- orthorhombic PbCsBr2I in Imma, orthorhombic, C2/m-ordered: PET-OMat-S (machine-learned potential) G_Hill 7.49 GPa, Young's modulus (Voigt–Reuss–Hill average) 19.70 GPa, ω_max(Γ) of the simulation cell 148.1 cm-1, configurational energy (P4/mmm ordering taken as zero) 0.598 meV atom⁻¹
- hexagonal ZnSe in P63mc, hexagonal, lattice fixed to that of ZnS: PBE G_Hill 22.34 GPa, Young's modulus (Voigt–Reuss–Hill average) 62.72 GPa, elastic constant C11 138.4 GPa, elastic constant C12 99.01 GPa, elastic constant C13 83.20 GPa; vs lab value: unstrained ZnSe (F-43m): shear modulus = 29.1 GPa, Young's modulus = 67.2 GPa (polycrystal, 298 K, chemical vapour deposited)
- hexagonal AgLi2 in P6/mmm, hexagonal: PET-MAD-S 1.6 (machine-learned potential) G_Hill 14.80 GPa, Young's modulus (Voigt–Reuss–Hill average) 38.56 GPa, elastic constant C11 46.04 GPa, elastic constant C12 22.20 GPa, elastic constant C13 13.75 GPa, elastic constant C33 117.4 GPa
- tetragonal Ir2GeSi2 in I4/mmm, tetragonal: MACE-MPA-0 (machine-learned potential) G_Hill 49.60 GPa, Young's modulus (Voigt–Reuss–Hill average) 135.3 GPa, elastic constant C11 225.1 GPa, elastic constant C12 139.1 GPa, elastic constant C13 119.9 GPa, elastic constant C33 287.6 GPa
- trigonal CoPt2Mn in P3m1, trigonal: PET-OMat-S (machine-learned potential) (remark: not the ground state) G_Hill 44.65 GPa, Young's modulus (Voigt–Reuss–Hill average) 123.1 GPa, elastic constant C11 250.5 GPa, elastic constant C12 155.1 GPa, elastic constant C13 113.2 GPa, elastic constant C33 260.6 GPa
- trigonal SnSSe in P-3m1, trigonal: LDA G_Hill 23.31 GPa, Young's modulus (Voigt–Reuss–Hill average) 58.54 GPa, elastic constant C11 126.2 GPa, elastic constant C12 35.23 GPa, elastic constant C13 21.19 GPa
- wurtzite ZnO: vdW-DF-cx G_Hill 35.13 GPa, Young's modulus (Voigt–Reuss–Hill average) 97.63 GPa, energy relative to zinc blende -15.07 meV atom⁻¹, transverse acoustic velocity vT in polycrystalline form 2.505 km/s, θD from elastic constants 367.5 K; vs lab value: shear modulus = 46.8 GPa (zincite, 298 K, isotropic average), Young's modulus = 122 GPa (hexagonal, 293 K, polycrystal average from single-crystal data), transverse speed of sound = 2945 m/s (single crystal, thickness shear mode), Debye temperature = 416 K (wurtzite, calorimetric, low-temperature limit)
- Li2LaSn in Fm-3m: MACE-MPA-0 (machine-learned potential) G_Hill 36.60 GPa, Young's modulus (Voigt–Reuss–Hill average) 89.04 GPa, elastic constant C11 109.2 GPa, elastic constant C12 23.81 GPa, elastic constant C44 33.01 GPa, Voigt-Reuss-Hill Poisson ratio ν_VRH 0.216
- rhombohedral AlGaSe3 in R32, rhombohedral: MACE-MPA-0+D3(BJ) (machine-learned potential) G_Hill 25.96 GPa, Young's modulus (Voigt–Reuss–Hill average) 69.93 GPa, elastic constant C11 119.3 GPa, elastic constant C12 65.54 GPa, elastic constant C13 47.19 GPa, elastic constant C33 128.1 GPa
- trigonal InCu2ScO4 in P-3m1, trigonal: PBE G_Hill 40.63 GPa, Young's modulus (Voigt–Reuss–Hill average) 110.2 GPa, elastic constant C11 181.3 GPa, elastic constant C12 67.07 GPa, elastic constant C13 94.72 GPa
- MgZr2O5 in Cmcm: rigid-ion Morse (force field) G_Hill 68.70 GPa, Young's modulus (Voigt–Reuss–Hill average) 180.5 GPa
- rhombohedral SbScSe2Te in R3m, rhombohedral: SevenNet-0+D3(BJ) (machine-learned potential) (remark: doubtful: it relaxed to a cell whose proportions differ from the given one's by over 8%) G_Hill 10.63 GPa, Young's modulus (Voigt–Reuss–Hill average) 29.33 GPa, elastic constant C11 56.10 GPa, elastic constant C12 26.06 GPa, elastic constant C13 35.80 GPa, elastic constant C33 63.63 GPa